DFT results

r2SCAN meta-GGA run on NbN (P6̄m2), bound O–vacancy pair, with the vacancy on the N site,, O with 6 Nb and 2 N neighbors finished: shortest oxygen-niobium distance = 2.27 Å, shortest oxygen-nitrogen distance = 2.90 Å, O offset from the closest perfect-lattice N position (a vacancy) = 0.00 Å
r2SCAN meta-GGA run on LiNbO3 (R3c), (10-11) surface, LiNbO3-type structure, 16.9 Å slab, relaxed in the 1×1 cell, a corrugated cut whose sides interlock by 0.60 Å, with O outermost on both sides, on one of the slab's two faces, for the outermost O atom (remark: may depend on the slab's thickness; the slab may have begun to change phase, so it may depend on the thickness) finished: shorter of the 2 distinct O–Nb nearest-neighbour distances = 1.71 Å, nearest-neighbor O–Nb distance (larger of 2 distinct values) = 1.788 Å